compound; case; theory; remark; TS energy (relative to the isolated molecule and bare glass) [eV]
Ta2O5 (amorphous); reaction Ta-O + CH3OH → Ta-OCH3 + H-O of one molecule with one Ta-O bond, attack on Ta bonded to 6 O, cleaving one typical 2.03 Å bond to O that links 3 Ta, at 130° and 135° to that bond; r2SCAN on r2SCAN+rVV10 geometries; "barely checked against measurements; a learned potential made the glass; other bonds change too; probably about 0.2 eV too low, to judge by coupled cluster on molecules; the search is unsure in glasses with a metal; the attacked bond doesn't fully break"; 2.53
amorphous SnO2; reaction Sn-O + H2 → Sn-H + H-O of one molecule with one Sn-O bond, at one typical bond; rev-vdW-DF2 on r2SCAN+rVV10 geometries; "barely checked against measurements; a learned potential made the glass; probably about 0.2 eV too low, to judge by coupled cluster on molecules; the search is unsure in glasses with a metal; reducing the cations instead may be far more favourable; many such bonds gave no path; the attacked bond doesn't fully break"; 2.08